Relaxed structures from a DFT study of HCOOH adsorbed on Mo(321) precovered with 2.7 CH2CHCH2 per nm²

They can include metastable forms and reference structures, such as a clean host or a free molecule. Learned potentials proposed many of the starting structures, and made any amorphous part.

A slab (C10H17Mo66O2), relaxed in rev-vdW-DF2 with the first 30 atoms held:
95
Lattice="9.9571 0 0 -1.9914 11.1768 0 0 0 25" pbc="T T F"
Mo 0 0 6
Mo 7.966 1.863 6
Mo 5.974 3.726 6
Mo 3.983 5.588 6
Mo 1.991 7.451 6
Mo 0 9.314 6
Mo 2.987 0.532 6.841
Mo 0.996 2.395 6.841
Mo 8.961 4.258 6.841
Mo 6.97 6.121 6.841
Mo 4.978 7.983 6.841
Mo 2.987 9.846 6.841
Mo 5.974 1.065 7.683
Mo 3.983 2.927 7.683
Mo 1.991 4.79 7.683
Mo 0 6.653 7.683
Mo 7.966 8.516 7.683
Mo 5.974 10.379 7.683
Mo 8.961 1.597 8.525
Mo 6.97 3.46 8.525
Mo 4.978 5.322 8.525
Mo 2.987 7.185 8.525
Mo 0.996 9.048 8.525
Mo -0.996 10.911 8.525
Mo 3.983 0.266 9.366
Mo 1.991 2.129 9.366
Mo 0 3.992 9.366
Mo 7.966 5.854 9.366
Mo 5.974 7.717 9.366
Mo 3.983 9.58 9.366
Mo 6.988 0.799 10.214
Mo 4.998 2.674 10.214
Mo 3.013 4.532 10.219
Mo 1.007 6.402 10.213
Mo -0.972 8.257 10.219
Mo 6.983 10.113 10.224
Mo 8.002 3.187 11.03
Mo 4.023 6.92 11.042
Mo 0.031 1.31 11.057
Mo 6.017 5.044 11.072
Mo 2.036 8.755 11.068
Mo 0.036 10.621 11.057
Mo 4.974 0.006 11.858
Mo 2.979 1.868 11.869
Mo 1.01 3.718 11.875
Mo -0.985 5.608 11.898
Mo 6.986 7.464 11.896
Mo 4.975 9.331 11.929
Mo 7.952 0.532 12.743
Mo 2.069 6.06 12.719
Mo 5.968 2.374 12.752
Mo 4.006 4.233 12.757
Mo 0.008 7.984 12.802
Mo 7.953 9.835 12.773
Mo 1.014 1.03 13.46
Mo 9.004 2.941 13.486
Mo 7.034 4.775 13.46
Mo 5.001 6.691 13.494
Mo 3.012 8.526 13.525
Mo 1.033 10.393 13.488
Mo 3.977 1.553 14.261
Mo 1.899 3.465 14.329
Mo 0.131 5.415 14.272
Mo 7.792 7.207 14.384
Mo 5.963 9.181 14.375
Mo 4.033 10.98 14.373
O -0.083 7.474 14.991
C 0.842 8.556 15.059
C 6.233 5.79 15.414
H 2.09 7.059 15.419
C 0.287 2.1 15.463
H 9.142 2.404 15.53
H 5.109 6.024 15.496
H 6.346 4.681 15.565
O 2.091 8.044 15.586
H 0.362 1.011 15.699
H 0.464 9.304 15.787
H 7.266 1.74 16.001
C 6.654 0.854 16.181
C 5.213 1.016 16.225
H 4.9 2.084 16.322
C 1.143 2.941 16.304
C 0.885 4.372 16.253
H -0.218 4.612 16.298
C 7.059 6.589 16.314
C 6.742 8.006 16.301
H 5.632 8.17 16.331
C 5.278 10.723 16.308
H 6.375 10.75 16.405
H 4.642 0.361 16.897
H 1.45 4.995 16.956
H 7.266 8.644 17.022
H 4.805 10.034 17.022
H 1.783 2.491 17.068
H 7.707 6.126 17.062

A slab (C10H17Mo66O2), relaxed in rev-vdW-DF2 with the first 30 atoms held:
95
Lattice="9.9571 0 0 -1.9914 11.1768 0 0 0 25" pbc="T T F"
Mo 0 0 6
Mo 7.966 1.863 6
Mo 5.974 3.726 6
Mo 3.983 5.588 6
Mo 1.991 7.451 6
Mo 0 9.314 6
Mo 2.987 0.532 6.841
Mo 0.996 2.395 6.841
Mo 8.961 4.258 6.841
Mo 6.97 6.121 6.841
Mo 4.978 7.983 6.841
Mo 2.987 9.846 6.841
Mo 5.974 1.065 7.683
Mo 3.983 2.927 7.683
Mo 1.991 4.79 7.683
Mo 0 6.653 7.683
Mo 7.966 8.516 7.683
Mo 5.974 10.379 7.683
Mo 8.961 1.597 8.525
Mo 6.97 3.46 8.525
Mo 4.978 5.322 8.525
Mo 2.987 7.185 8.525
Mo 0.996 9.048 8.525
Mo -0.996 10.911 8.525
Mo 3.983 0.266 9.366
Mo 1.991 2.129 9.366
Mo 0 3.992 9.366
Mo 7.966 5.854 9.366
Mo 5.974 7.717 9.366
Mo 3.983 9.58 9.366
Mo 6.988 0.8 10.212
Mo 4.995 2.671 10.212
Mo 3.011 4.53 10.222
Mo 1.008 6.4 10.214
Mo -0.971 8.255 10.22
Mo 6.986 10.109 10.221
Mo 7.999 3.184 11.027
Mo 4.02 6.92 11.049
Mo 0.034 1.306 11.059
Mo 6.015 5.038 11.072
Mo 2.032 8.752 11.074
Mo 0.036 10.62 11.061
Mo 2.972 11.175 11.848
Mo 2.979 1.869 11.878
Mo 1.009 3.717 11.875
Mo -0.989 5.604 11.898
Mo 6.987 7.46 11.898
Mo 4.978 9.329 11.918
Mo 7.957 0.531 12.727
Mo 2.067 6.045 12.717
Mo 5.98 2.357 12.754
Mo 4.003 4.217 12.758
Mo 0.013 7.98 12.803
Mo 7.953 9.835 12.768
Mo 1.001 1.033 13.466
Mo 8.996 2.936 13.486
Mo 7.029 4.766 13.461
Mo 5.002 6.684 13.486
Mo 1.008 10.391 13.489
Mo 3.029 8.566 13.556
Mo 3.988 1.552 14.265
Mo 1.883 3.463 14.339
Mo 0.122 5.404 14.274
Mo 7.789 7.198 14.383
Mo 5.987 9.18 14.359
Mo 3.963 10.911 14.374
O -0.086 7.456 14.993
C 0.848 8.528 15.056
C 6.215 5.781 15.41
H 2.098 7.024 15.38
C 0.259 2.095 15.466
H 9.111 2.398 15.527
H 5.092 6.018 15.492
H 6.324 4.672 15.562
O 2.09 8.004 15.586
H 0.328 1.007 15.703
H 0.48 9.284 15.782
H 7.809 0.723 16.156
C 5.315 10.931 16.242
C 5.07 0.919 16.258
C 1.113 2.936 16.31
C 0.859 4.367 16.26
H -0.245 4.609 16.3
C 7.044 6.576 16.309
C 6.736 7.995 16.301
H 5.625 8.17 16.34
H 5.519 1.914 16.423
C 3.907 10.947 16.57
H 4.042 0.84 16.659
H 5.933 10.201 16.768
H 1.421 4.989 16.966
H 7.277 8.619 17.023
H 3.445 10.06 17.013
H 1.747 2.486 17.078
H 7.688 6.109 17.06

A slab (C10H17Mo66O2), relaxed in rev-vdW-DF2 with the first 30 atoms held:
95
Lattice="9.9571 0 0 -1.9914 11.1768 0 0 0 25" pbc="T T F"
Mo 0 0 6
Mo 7.966 1.863 6
Mo 5.974 3.726 6
Mo 3.983 5.588 6
Mo 1.991 7.451 6
Mo 0 9.314 6
Mo 2.987 0.532 6.841
Mo 0.996 2.395 6.841
Mo 8.961 4.258 6.841
Mo 6.97 6.121 6.841
Mo 4.978 7.983 6.841
Mo 2.987 9.846 6.841
Mo 5.974 1.065 7.683
Mo 3.983 2.927 7.683
Mo 1.991 4.79 7.683
Mo 0 6.653 7.683
Mo 7.966 8.516 7.683
Mo 5.974 10.379 7.683
Mo 8.961 1.597 8.525
Mo 6.97 3.46 8.525
Mo 4.978 5.322 8.525
Mo 2.987 7.185 8.525
Mo 0.996 9.048 8.525
Mo -0.996 10.911 8.525
Mo 3.983 0.266 9.366
Mo 1.991 2.129 9.366
Mo 0 3.992 9.366
Mo 7.966 5.854 9.366
Mo 5.974 7.717 9.366
Mo 3.983 9.58 9.366
Mo 6.99 0.811 10.216
Mo 4.984 2.681 10.237
Mo 3.01 4.519 10.219
Mo 1.013 6.383 10.217
Mo -0.975 8.255 10.212
Mo 6.988 10.12 10.207
Mo 7.995 3.187 11.044
Mo 4.021 6.882 11.033
Mo 2.028 8.76 11.05
Mo 0.038 10.634 11.032
Mo 0.039 1.313 11.075
Mo 6.008 5.039 11.082
Mo 2.983 1.868 11.912
Mo 1.011 3.732 11.9
Mo -0.996 5.588 11.875
Mo 6.991 7.454 11.891
Mo 4.983 9.311 11.861
Mo 2.998 11.173 11.874
Mo 7.975 0.496 12.749
Mo 6.04 2.329 12.741
Mo 2.009 6.1 12.748
Mo 0.011 7.963 12.726
Mo 7.963 9.833 12.749
Mo 3.998 4.237 12.905
Mo 3.022 8.502 13.447
Mo 1.039 1.033 13.483
Mo 8.966 2.948 13.494
Mo 6.957 4.806 13.503
Mo 4.997 6.727 13.522
Mo 1.02 10.343 13.498
Mo 4.048 1.636 14.285
Mo -0.045 5.404 14.278
Mo 8.001 7.238 14.305
Mo 3.886 10.895 14.312
Mo 1.81 3.443 14.396
Mo 6.021 9.087 14.371
C 4.996 4.978 15.062
C 4.021 3.821 15.157
C 0.161 2.085 15.44
H 6.033 4.647 15.406
H 8.988 2.311 15.476
C 2.268 9.48 15.465
H 1.162 9.779 15.533
H 4.623 2.979 15.644
C 4.585 6.27 15.64
H -1.075 9.331 15.606
H 0.267 0.993 15.66
H 2.333 8.399 15.718
H 3.24 4.09 15.913
H 3.535 6.306 15.954
O -1.259 8.513 16.144
C 4.83 0.577 16.246
C 0.652 4.368 16.236
H -0.466 4.578 16.229
C 7.255 8.34 16.177
H 3.718 0.799 16.282
C 0.943 2.944 16.326
O 6.511 9.47 16.277
C 3.119 10.335 16.287
H 5.263 6.701 16.38
H 5.389 1.206 16.948
H 1.155 5.027 16.955
H 7.066 7.59 16.965
H 3.826 9.902 17
H 1.543 2.516 17.136

A slab (C10H17Mo66O2), relaxed in rev-vdW-DF2 with the first 30 atoms held:
95
Lattice="9.9571 0 0 -1.9914 11.1768 0 0 0 25" pbc="T T F"
Mo 0 0 6
Mo 7.966 1.863 6
Mo 5.974 3.726 6
Mo 3.983 5.588 6
Mo 1.991 7.451 6
Mo 0 9.314 6
Mo 2.987 0.532 6.841
Mo 0.996 2.395 6.841
Mo 8.961 4.258 6.841
Mo 6.97 6.121 6.841
Mo 4.978 7.983 6.841
Mo 2.987 9.846 6.841
Mo 5.974 1.065 7.683
Mo 3.983 2.927 7.683
Mo 1.991 4.79 7.683
Mo 0 6.653 7.683
Mo 7.966 8.516 7.683
Mo 5.974 10.379 7.683
Mo 8.961 1.597 8.525
Mo 6.97 3.46 8.525
Mo 4.978 5.322 8.525
Mo 2.987 7.185 8.525
Mo 0.996 9.048 8.525
Mo -0.996 10.911 8.525
Mo 3.983 0.266 9.366
Mo 1.991 2.129 9.366
Mo 0 3.992 9.366
Mo 7.966 5.854 9.366
Mo 5.974 7.717 9.366
Mo 3.983 9.58 9.366
Mo 6.99 0.803 10.219
Mo 4.998 2.668 10.21
Mo 3.01 4.523 10.22
Mo 1.003 6.394 10.211
Mo -0.966 8.263 10.218
Mo 6.986 10.112 10.225
Mo 4.026 6.914 11.033
Mo 0.028 1.317 11.063
Mo 7.987 3.2 11.076
Mo 6.024 5.032 11.082
Mo 2.039 8.753 11.059
Mo 0.038 10.63 11.054
Mo 4.983 0.003 11.852
Mo 2.986 1.859 11.879
Mo 1.01 3.708 11.873
Mo -0.96 5.595 11.883
Mo 7 7.442 11.883
Mo 4.989 9.325 11.918
Mo 3.991 4.207 12.732
Mo 2.067 6.055 12.712
Mo 7.951 0.521 12.767
Mo 5.962 2.364 12.767
Mo 0.047 7.989 12.763
Mo 7.954 9.85 12.77
Mo 1.007 1.031 13.465
Mo 8.998 2.967 13.501
Mo 4.983 6.685 13.453
Mo 3.014 8.514 13.512
Mo 1.037 10.383 13.483
Mo 6.967 4.863 13.639
Mo 7.864 7.241 14.237
Mo 4.015 1.526 14.265
Mo 1.89 3.454 14.332
Mo 0.161 5.413 14.261
Mo 5.979 9.07 14.366
Mo 4.053 10.934 14.364
O -0.059 7.473 15.014
C 0.853 8.56 15.051
C 5.625 5.343 15.397
H 4.686 5.984 15.441
H 2.111 7.075 15.431
C 0.269 2.094 15.468
H 9.125 2.413 15.533
O 2.113 8.063 15.578
H 0.327 1.003 15.698
H 5.345 4.345 15.754
H 0.481 9.317 15.776
C 6.793 5.994 15.976
C 6.767 7.466 16.141
H 7.354 1.468 16.169
C 6.669 0.624 16.263
C 5.243 0.888 16.253
C 1.138 2.919 16.308
C 0.905 4.355 16.263
H -0.189 4.617 16.319
H 5.723 7.836 16.291
C 5.2 10.443 16.322
H 4.992 1.963 16.396
H 6.292 10.398 16.488
H 7.432 5.416 16.651
H 4.597 0.231 16.854
H 7.426 7.851 16.934
H 1.49 4.967 16.96
H 4.647 9.736 16.957
H 1.779 2.456 17.063

A slab (C9H15Mo66), relaxed in rev-vdW-DF2 with the first 30 atoms held:
90
Lattice="9.9571 0 0 -1.9914 11.1768 0 0 0 25" pbc="T T F"
Mo 0 0 6
Mo 7.966 1.863 6
Mo 5.974 3.726 6
Mo 3.983 5.588 6
Mo 1.991 7.451 6
Mo 0 9.314 6
Mo 2.987 0.532 6.841
Mo 0.996 2.395 6.841
Mo 8.961 4.258 6.841
Mo 6.97 6.121 6.841
Mo 4.978 7.983 6.841
Mo 2.987 9.846 6.841
Mo 5.974 1.065 7.683
Mo 3.983 2.927 7.683
Mo 1.991 4.79 7.683
Mo 0 6.653 7.683
Mo 7.966 8.516 7.683
Mo 5.974 10.379 7.683
Mo 8.961 1.597 8.525
Mo 6.97 3.46 8.525
Mo 4.978 5.322 8.525
Mo 2.987 7.185 8.525
Mo 0.996 9.048 8.525
Mo -0.996 10.911 8.525
Mo 3.983 0.266 9.366
Mo 1.991 2.129 9.366
Mo 0 3.992 9.366
Mo 7.966 5.854 9.366
Mo 5.974 7.717 9.366
Mo 3.983 9.58 9.366
Mo 6.988 0.8 10.219
Mo 4.997 2.672 10.213
Mo 3.008 4.538 10.223
Mo 1.014 6.398 10.216
Mo -0.973 8.255 10.22
Mo 6.982 10.11 10.223
Mo 7.999 3.181 11.033
Mo 0.031 1.308 11.06
Mo 6.009 5.039 11.07
Mo 4.019 6.912 11.054
Mo 2.039 8.76 11.068
Mo 0.036 10.629 11.051
Mo 4.977 0.015 11.855
Mo 2.978 1.881 11.87
Mo 0.998 3.735 11.879
Mo -0.993 5.605 11.89
Mo 6.978 7.456 11.895
Mo 4.985 9.32 11.925
Mo 7.957 0.507 12.745
Mo 5.957 2.371 12.755
Mo 3.979 4.252 12.759
Mo 2.025 6.109 12.761
Mo 0.021 7.971 12.778
Mo 7.984 9.808 12.786
Mo 1.014 1.042 13.458
Mo 8.986 2.934 13.479
Mo 7 4.769 13.45
Mo 5.007 6.689 13.508
Mo 2.99 8.571 13.473
Mo 1.031 10.417 13.46
Mo 3.978 1.571 14.264
Mo 1.892 3.452 14.312
Mo 0.017 5.406 14.284
Mo 7.878 7.164 14.347
Mo 5.975 9.143 14.378
Mo 4.022 10.943 14.379
C 6.237 5.752 15.442
C 0.27 2.095 15.465
H 9.125 2.403 15.523
H 5.131 6.035 15.535
H 6.315 4.653 15.634
H 0.344 1.014 15.721
H 7.272 1.695 16.005
C 6.65 0.819 16.198
C 5.213 1 16.226
C 0.839 4.383 16.204
H 4.911 2.071 16.326
C 1.117 2.959 16.292
H -0.275 4.599 16.266
C 7.108 6.563 16.294
C 6.823 7.986 16.264
H 5.709 8.16 16.301
C 5.259 10.687 16.323
H 6.357 10.697 16.412
H 4.623 0.344 16.88
H 1.4 5.048 16.872
H 7.353 8.621 16.982
H 4.777 9.993 17.024
H 1.76 2.531 17.065
H 7.734 6.1 17.061
